DFT results

Nb$_{5}$P$_{4}$ (I4/m, no. 87) / r²SCAN / interband ε2 (0.5 eV) 64 / interband ε2 (0.75 eV) 41 / interband ε2 (1 eV) 32 / interband ε2 (1.25 eV) 31 / interband ε2 (1.5 eV) 25 / interband ε2 (2 eV) 17
GaZrBr7 (Pc) / HSE / theoretical band gap 4.1 eV
Mo$_{2}$W$_{3}$Ta$_{2}$ (R-3m, no. 166) / r²SCAN / states at the Fermi level per eV per atom of its element (Ta 5d) 0.34 / states at the Fermi level per eV per atom of its element (W 5d) 0.30 / states at the Fermi level per eV per atom of its element (Mo 4d) 0.29
Mg$_{7}$Y (I4/mmm, no. 139) / r²SCAN / absorption of a small sphere in water (400 to 700 nm) 12 μm²/μm³ / absorption of a small sphere in water (700 to 1350 nm) 3.3 μm²/μm³
LaPd9Zn3 (C2/m) / r²SCAN / volume 16 Å³ per atom
C$_{10}$H$_{16}$Br$_{4}$Se (C2/c, no. 15) / HSE / theoretical least direct gap 3.86 eV / theoretical band gap with spin-orbit coupling 3.75 eV
LaICl$_{2}$ (P2$_{1}$/m, no. 11) / r²SCAN+rVV10 / hole mass (at 4° from a) 0.94 m_e / hole mass (along b) 3.3 m_e / hole mass (at 4° from the normal to the ab plane) 19 m_e
GaCr3VTe8 (R3m) / r²SCAN+rVV10 / states at the Fermi level 0.15 per eV per atom
ZrFe$_{2}$O$_{5}$ (Cmcm, no. 63) / r²SCAN+U / distance to the next valence band of its spin 0.00 eV
AuNbTi$_{2}$N (P4/mmm, no. 123) / r²SCAN / magnetic moment 0.1 μB per atom
GaV$_{6}$P (Pm-3, no. 200) / r²SCAN / volume 13 Å³ per atom
benitoite-type TlGe$_{3}$TaO$_{9}$ / HSE / theoretical band gap 5.3 eV
HfPt5 (Cmmm) / r²SCAN / interband ε2 (0.5 eV) 107 / interband ε2 (0.75 eV) 46 / interband ε2 (1 eV) 34 / interband ε2 (1.25 eV) 24 / interband ε2 (1.5 eV) 22 / interband ε2 (2 eV) 25
LaScMg4 (Cm) / r²SCAN / mean Bader basin volume (La) 33.7 Å³ / mean Bader basin volume (Sc) 23.6 Å³ / mean Bader basin volume (Mg) 22.4 Å³
YbCd2Sb2 (P-3m1) / r²SCAN+rVV10 / band centre from the Fermi level (filled shells, Sb 5s) -10.21 eV / electrons per atom (filled shells, Sb 5p) 4.3 / band centre from the Fermi level (filled shells, Sb 5p) -3.20 eV
Fe$_{2}$CaF$_{10}$ (Pc, no. 7) / r²SCAN+U / elastic constant (C46) 3.9 GPa